Simulation summary

## wurtzite GaN in P63mc, Cu on Ga's site, charge -1, spin 1/2, about Cs symmetry, nucleus: N with 3 Ga at 1.92 Å and 1 Cu at 1.96 Å, 1.96 Å from the atom with the most spin
PBEsol on HSE06 geometries results
remark: not a gapped ground state in this method
isotropic ¹⁴N hyperfine coupling a: 21.1 MHz
axial ¹⁴N hyperfine coupling b (A∥ = a + 2b): 8.63 MHz
quadrupole coupling eQVzz/h of ¹⁴N: 0.48 MHz
net spin on the atom (in its Voronoi cell): 0.183 electrons

## beta-silicon nitride, carbon-carbon pair (C_{Si}–C_{N}), charge +2, spin 1/2, on the N site with 3 Si at a mean 1.73 Å, about Cs symmetry, nucleus: N with 1 C at 1.44 Å and 2 Si at 1.74 Å, 1.44 Å from the atom with the most spin
r2SCAN on HSE06 geometries results
remark: in a test radical the isotropic part was over 25% off the all-electron value
isotropic ¹⁴N hyperfine coupling a: -2.07 MHz
axial ¹⁴N hyperfine coupling b (A∥ = a + 2b): 2.06 MHz

## wurtzite AlN in P63mc, C on N's site next to a vacancy of Al, charge -1, spin 1/2, about Cs symmetry, nucleus: N with 3 Al at 1.87 to 1.89 Å, with the most spin
r2SCAN on HSE06 geometries results
remark: this charge is never the stable one; in a test radical the isotropic part was over 25% off the all-electron value
isotropic ¹⁴N hyperfine coupling a: 50.1 MHz
axial ¹⁴N hyperfine coupling b (A∥ = a + 2b): 34.4 MHz

## sinoite (disilicon dinitride oxide), substitutional aluminum on the silicon site, charge 0, spin 1/2, about C1 symmetry, nucleus: N with 2 Si at 1.76 Å and 1 Al at 1.93 Å, with the most spin
r2SCAN on HSE06 geometries results
remark: in a test radical the isotropic part was over 25% off the all-electron value
isotropic ¹⁴N hyperfine coupling a: 40.0 MHz
axial ¹⁴N hyperfine coupling b (A∥ = a + 2b): 32.0 MHz